First-principles data

formula & symmetry & system & theory & remark & electron work function [eV] \\
\hline
S4 Sn1 Y5 & I4/m & (100) slab, slab thickness = 13.3 Å & r²SCAN+D3(BJ)-ATM & - & 2.75 \\
MnCo5Ga2 & I4/mmm & (100) surface, 10.0 Å film & DFT-HSE06 & doubtful & 4.32 \\
Mo1 Sb1 Ti2 & P4/mmm & (110) slab, slab thickness = 9.6 Å & optB88-vdW & - & 4.56 \\
Fe1 O6 Sb2 & P4_2/mnm & (100) slab, slab thickness = 9.4 Å & DFT (LDA) & - & 6.07 \\
Ag1 Sb1 Sn1 & F-43m & (110) slab, slab thickness = 4.8 Å & DFT-PBEsol & - & 4.44 \\
Nb2 W5 & R-3m & (10-11) slab, slab thickness = 7.6 Å & rev-vdW-DF2 & - & 4.25 \\
Ir1 P1 Zr2 & P2_1/m & (001) slab, slab thickness = 21.2 Å & DFT-r2SCAN & - & 2.29 \\
Ir2 Rh1 & I4/mmm & (100) slab, slab thickness = 4.0 Å & EV93 & - & 4.02 \\
Ir1 La1 Sb1 & P-62m & (10-10) slab, slab thickness = 19.4 Å & optB88-vdW & - & 2.40 \\
Pd6 Si1 Sn2 & - & (10-10) surface slab, about 12 Å thick, orientation given in the ordered crystal's axes, with silver in place of the outermost palladium & HISS+SOC & - & 4.46 \\
MoSi2-type Au2Al & I4/mmm & (101) surface, 6.2 Å film & DFT-PBEsol & - & 4.78 \\
ordered W0.8Mo0.2 & I4/m & (100) slab, slab thickness = 7.0 Å & DFT-r2SCAN & - & 4.26 \\
Ru3Ga2Al & Cmmm & (100) surface, 8.4 Å film & AM05 & - & 4.55 \\
Ca4Sn2N & I41/amd & (001) surface, 21.5 Å film & TM & - & 3.65 \\
Hf2 Sn1 & I4/mmm & (001) slab, slab thickness = 9.6 Å & DFT-r2SCAN & - & 3.86 \\
Sn5Se4 & P21/c & (010) surface, 8.5 Å film & DFT-HSE06 & - & 4.47 \\